First-principles data

Ba2PtAl2 intermetallic [R-3m, rhombohedral], (11-20)-oriented surface, 6.4 Å film
functional: DFT (r2SCAN)
electronic DOS in a window of about ±0.2 eV centered on the Fermi energy: 0.838 states/eV per atom

lanthanum gold arsenide (La3Au2As4) [C2/m, monoclinic], (010)-oriented surface, 8.4 Å film
functional: DFT (r2SCAN)
electronic DOS in a window of about ±0.2 eV centered on the Fermi energy: 0.297 states/eV per atom

RhCu [I41/amd], (101) surface, 9.9 Å film
functional: hybrid DFT (HSE06)
electronic DOS in a window of about ±0.2 eV centered on the Fermi energy: 0.613 states/eV per atom

Ru5Ni2 intermetallic [R-3m, rhombohedral], (11-20)-oriented surface, 6.6 Å film
functional: DFT-PBEsol
electronic DOS in a window of about ±0.2 eV centered on the Fermi energy: 1.447 states/eV per atom

Ti5Ru4Zn [P4/mmm], (101) surface, 9.0 Å film
functional: DFT-PBEsol
electronic DOS in a window of about ±0.2 eV centered on the Fermi energy: 0.674 states/eV per atom

WMo intermetallic [Amm2, orthorhombic]
functional: LDA (VWN)
electronic DOS in a window of about ±0.2 eV centered on the Fermi energy: 0.560 states/eV per atom

Zr2NbIn intermetallic [P4/mmm, tetragonal], (110)-oriented surface, 9.9 Å film
functional: DFT (r2SCAN)
electronic DOS in a window of about ±0.2 eV centered on the Fermi energy: 1.247 states/eV per atom

CaLa2Ir, (11-20) film, about 8 Å thick (on the ordered crystal's own axes), with Y for the outermost Ca
functional: hybrid DFT (HSE06)
electronic DOS in a window of about ±0.2 eV centered on the Fermi energy: 0.790 states/eV per atom
spin polarisation in the vicinity of the Fermi level: 16.92 %
maximum atom-resolved spin moment: 0.732 μB

Cs3Rb3Bi2 intermetallic, film with its surfaces parallel to the (11-20) planes, about 10 Å thick
functional: optB88-vdW
electronic DOS in a window of about ±0.2 eV centered on the Fermi energy: 0.831 states/eV per atom

Co3Ga2 intermetallic [P4/mmm, tetragonal], (110)-oriented surface, 4.0 Å film
functional: DFT-PBEsol
electronic DOS in a window of about ±0.2 eV centered on the Fermi energy: 1.373 states/eV per atom
spin polarisation in the vicinity of the Fermi level: -63.55 %
maximum atom-resolved spin moment: 1.834 μB

In5P3As2 [R-3m, rhombohedral]
functional: DFT (r2SCAN)
electronic DOS in a window of about ±0.2 eV centered on the Fermi energy: 0.451 states/eV per atom

rhodium zinc antimonide (RhZnSb) [F-43m, cubic], (110)-oriented surface, 8.6 Å film
functional: hybrid DFT (HSE06)
electronic DOS in a window of about ±0.2 eV centered on the Fermi energy: 0.449 states/eV per atom

ZrVSb [I4/mmm], (001) surface, 14.3 Å film
functional: DFT-PBEsol
electronic DOS in a window of about ±0.2 eV centered on the Fermi energy: 0.761 states/eV per atom

PdNi4, (110) film, about 9 Å thick ({100} on the underlying cubic axes), with Au for the outermost Pd
functional: hybrid DFT (HSE06)
remark: doubtful: the run may have ended in a false, metastable or unconverged electronic or spin state
electronic DOS in a window of about ±0.2 eV centered on the Fermi energy: 0.206 states/eV per atom
spin polarisation in the vicinity of the Fermi level: -3.93 %
maximum atom-resolved spin moment: 1.126 μB

2H-VS2 [P63/mmc]
functional: DFT (LDA)
electronic DOS in a window of about ±0.2 eV centered on the Fermi energy: 1.021 states/eV per atom
maximum atom-resolved spin moment: 0.000 μB

Fe6Ga intermetallic [R-3m, rhombohedral], (0001)-oriented surface, 11.4 Å film
functional: DFT (r2SCAN)
electronic DOS in a window of about ±0.2 eV centered on the Fermi energy: 0.519 states/eV per atom
spin polarisation in the vicinity of the Fermi level: -32.83 %
maximum atom-resolved spin moment: 3.216 μB